Ga3Al3N5P in P3m1
functional: optB88-vdW
density of states within about 0.4 eV of the Fermi level: 0.047 states/eV per atom

Pa3Sb4 in I-43d, cubic, neutral native protactinium interstitial, 28-atom cell
functional: PBEsol
density of states within about 0.4 eV of the Fermi level: 1.957 states/eV per atom

Sn5Ge in P1, Al substituting for Sn (site 8 of 10), 1 in 20
functional: PBE
density of states within about 0.4 eV of the Fermi level: 0.159 states/eV per atom

alpha-SnO in P4/nmm, H substituting for O, under -0.75% of biaxial strain in the (001) plane, 5% H
functional: PBEsol+D3(BJ)
density of states within about 0.4 eV of the Fermi level: 0.076 states/eV per atom

Al6MoNb in P4/mmm, tetragonal, germanium replacing aluminum (next to 8 Al and 4 Mo), 1 in 24
functional: PBE
density of states within about 0.4 eV of the Fermi level: 0.385 states/eV per atom

COTi2 in R-3m, rhombohedral, neutral vacant carbon site, 28-atom cell
functional: PBE
density of states within about 0.4 eV of the Fermi level: 0.489 states/eV per atom

AlCu in R-3m, rhombohedral, cadmium replacing aluminum, 1 in 16
functional: PBEsol
density of states within about 0.4 eV of the Fermi level: 0.309 states/eV per atom

IrLi in P-6m2, hexagonal, platinum replacing iridium, 1 in 18
functional: PBEsol
density of states within about 0.4 eV of the Fermi level: 0.586 states/eV per atom

S8Ti5 in C2/m, monoclinic, nitrogen replacing sulfur (site 2 of 3), 1 in 16
functional: PBEsol
density of states within about 0.4 eV of the Fermi level: 0.506 states/eV per atom

Sr2TiNbO6 in P4/mmm, neutral O vacancy (next to 2 Ti), 30-atom cell
functional: r2SCAN+D3(BJ)-ATM
density of states within about 0.4 eV of the Fermi level: 0.299 states/eV per atom

Mo2NbS8W in Pmm2, orthorhombic
functional: r2SCAN+rVV10
density of states within about 0.4 eV of the Fermi level: 0.214 states/eV per atom

O4RuW in Cmmm, orthorhombic
functional: MS2
density of states within about 0.4 eV of the Fermi level: 0.381 states/eV per atom

Mo3N4Ta in C2/m, monoclinic
functional: r2SCAN
density of states within about 0.4 eV of the Fermi level: 0.403 states/eV per atom

Ni3RuSi8 in Pm-3m, cubic, neutral vacant silicon site, 24-atom cell
functional: LDA
density of states within about 0.4 eV of the Fermi level: 0.351 states/eV per atom

PdSe2 in Pa-3, cubic, bromine replacing selenium, 1 in 16
functional: SCAN
density of states within about 0.4 eV of the Fermi level: 0.531 states/eV per atom

NbMo3S4Se4 in Pm, Sb substituting for Se (site 1 of 4), 25% Sb
functional: r2SCAN+D3(BJ)
density of states within about 0.4 eV of the Fermi level: 0.239 states/eV per atom

Ag2CuPd3Sn2 in Pmm2, orthorhombic, arsenic replacing tin (site 1 of 2), 25% As
functional: r2SCAN
density of states within about 0.4 eV of the Fermi level: 0.379 states/eV per atom

fluorite-type CoSi2 in Fm-3m
functional: PBE
density of states within about 0.4 eV of the Fermi level: 0.367 states/eV per atom

half-Heusler MnPtSb, neutral vacant manganese site, 24-atom cell
functional: PBE
density of states within about 0.4 eV of the Fermi level: 0.417 states/eV per atom
spin polarisation near the Fermi level: 27.30 %
net spin moment of the cell: 26.56 μB
largest spin moment on one atom: 3.805 μB

Si4TiW in F222, orthorhombic
functional: rev-vdW-DF2
density of states within about 0.4 eV of the Fermi level: 0.329 states/eV per atom

Ge4Hf4ScSi4Zr3 in Cm, monoclinic
functional: RPBE
density of states within about 0.4 eV of the Fermi level: 0.325 states/eV per atom

BiSb3Te6 in Cm, monoclinic, neutral vacant antimony site (site 3 of 3), 30-atom cell
functional: PBE+rVV10L
density of states within about 0.4 eV of the Fermi level: 0.232 states/eV per atom

Hf3N4Nb in Pm-3m, cubic, neutral hafnium antisite on the niobium site, 32-atom cell
functional: RPBE
remark: doubtful
density of states within about 0.4 eV of the Fermi level: 0.347 states/eV per atom

Ga2Li3 in R-3m, rhombohedral, neutral gallium antisite on the lithium site (next to 8 Ga and 6 Li), 35-atom cell
functional: SCAN
density of states within about 0.4 eV of the Fermi level: 0.203 states/eV per atom

O6Pb2TiV in P4/mmm, tetragonal, arsenic replacing oxygen (site 1 of 5), 16.7% As
functional: LAK
density of states within about 0.4 eV of the Fermi level: 0.203 states/eV per atom

HfO6RuSr2 in C2/m, monoclinic, lanthanum replacing strontium, 1 in 8
functional: PBE
density of states within about 0.4 eV of the Fermi level: 0.323 states/eV per atom
spin polarisation near the Fermi level: -80.44 %
net spin moment of the cell: 7 μB
largest spin moment on one atom: 0.976 μB

C2SiW in P63mc, hexagonal
functional: PBEsol
density of states within about 0.4 eV of the Fermi level: 0.389 states/eV per atom

Ge3C in R3m
functional: PBEsol
density of states within about 0.4 eV of the Fermi level: 0.164 states/eV per atom

SrRuO3 in Cmcm, neutral O vacancy (4-fold site), 30-atom cell
functional: PBE
density of states within about 0.4 eV of the Fermi level: 0.691 states/eV per atom

B4CrMo2Ti in Amm2, orthorhombic
functional: PBE
density of states within about 0.4 eV of the Fermi level: 0.517 states/eV per atom
spin polarisation near the Fermi level: 9.66 %
largest spin moment on one atom: 0.418 μB

C2SiTa in P3m1, trigonal, phosphorus replacing carbon (next to 3 Si and 1 Ta), 5.56% P
functional: RPBE
density of states within about 0.4 eV of the Fermi level: 0.330 states/eV per atom

LiTi in Pm-3m, cubic
functional: PBEsol
density of states within about 0.4 eV of the Fermi level: 1.266 states/eV per atom
spin polarisation near the Fermi level: -8.57 %
highest zone-centre vibration of the computed cell: 432.9 cm⁻¹
largest spin moment on one atom: 0.198 μB